α-cristobalite SiO₂(101) slab bearing 4.9 single silanols (≡Si-OH) per square nanometer of surface, band of the Sn-O stretch of OH bonded to Sn (the lower in wavenumber of 2 such; one mode per cell) at the reacting site before the step Sn-O-H* + HfCl4 → Sn-O-HfCl3* + HCl (earlier: SnCl4 binds at O-H and loses Cl as HCl, then H2O replaces the grafted group's Cl with OH, releasing HCl (three times)), 1.6 nm² cell | DFT-PBEsol | ⟨d⟩ of the stretching bonds: 2.001 Å